Computed values

At the DD-PBE0 on HSE06 geometries level, Si substituting for Ga neighboring Mn substituting for Ga in wurtzite GaN (charge 0, spin 5/2, about Cs symmetry, nucleus: Ga with 4 N at 1.91 to 1.96 Å, 3.18 Å from the atom with the most spin) shows a ⁶⁹Ga quadrupole coupling constant of -10.9 MHz and a Voronoi spin population of the atom of 0.010 electrons. According to DD-PBE0 on HSE06 geometries, S substituting for O neighboring In substituting for Ga in β-Ga2O3 (charge +1, spin 1/2, on the O site with 3 Ga at a mean 1.91 Å and the Ga site with 6 O at a mean 2.00 Å, about C1 symmetry, nucleus: Ga with 6 O at 1.92 to 2.06 Å, 3.17 Å from the atom with the most spin) (remark: this charge is never the stable one) has a ⁶⁹Ga quadrupole coupling constant of 10.4 MHz and a Voronoi spin population of the atom of -0.004 electrons.